Simulation summary

crystal; case; functional; remark; total electron impact ionisation cross-section at 70 eV [Å²]; total electron impact ionisation cross-section at 100 eV [Å²]; total electron impact ionisation cross-section at 200 eV [Å²]; total electron impact ionisation cross-section at 500 eV [Å²]; total electron impact ionisation cross-section at 1000 eV [Å²]
gaseous AlMe3(C2H4); name: (ethylene)trimethylaluminium; binary-encounter-Bethe (BEB) theory on G0W0 levels//ωB97X-D3(BJ); not checked against measurements; 19.0; 18.2; 14.0; 7.98; 4.78